Simulation summary

* W2OsN (P63/mmc): r2SCAN meta-GGA net moment 0.00 μB/atom
* SnGeO4 (Cmmm): r2SCAN meta-GGA net moment 0.00 μB/atom
* Ca2HfSnN4 (#12): r²SCAN+rVV10 net moment 0.00 μB/atom
* TeOBr2 (Imm2): HSE06+D3 net moment 0.00 μB/atom
* Ba4Ca2LaAgHf8O24 (#6): r2SCAN meta-GGA net moment 0.00 μB/atom
* MgRuSe4 (#33): r2SCAN meta-GGA net moment 0.00 μB/atom
* NaSrCaAu2 (P42/mnm): r2SCAN meta-GGA net moment 0.00 μB/atom
* LiCu (#191): r2SCAN meta-GGA net moment 0.00 μB/atom
* SrBiFeTiO6 (#7): r²SCAN+U net moment 0.00 μB/atom
* Li2Ca3O4 (#166): HSE06 hybrid DFT net moment 0.00 μB/atom
* TiTaIrPtGe2 (#160): HSE06 hybrid DFT net moment 0.00 μB/atom
* VO2F (#9): r²SCAN+U net moment 0.00 μB/atom